Calculated properties

## low-density non-crystalline InGaZnO$_{4}$ (mass density 4.75 g/cm³), H atom (of a hydroxyl; nearest O at 0.972 and 2.34 Å; its O has In at 2.20 Å (which has 4 O), In at 2.25 Å (5 O), In at 2.34 Å (6 O)) at interstitial H (charge +1; as a hydroxyl; nearest metals In at 2.5 Å, In at 2.6 Å, In at 2.7 Å, Zn at 2.9 Å and Ga at 3.2 Å)
HSE06 on r2SCAN geometries results
remark: such values missed their lab check, which had only other elements; a learned potential made the glass
²H quadrupole coupling C_Q (eQV_zz/h): 0.285 MHz
EFG asymmetry parameter η: 0.01